Simulation summary

Formula	Symmetry	System	Method	Calculated energy band gap [eV]
orthorhombic Cu2GeSSe2	Cmc21	-	mBJ	0.5
rhombohedral Ba4BrHN2	R-3m	under biaxial strain of -0.75% in the (0001) plane	LDA	1.0
tetragonal AgAlSn2Sr	I-4m2	-	HSE06	0.0
MgPdGa	I4mm	-	SCAN	0.0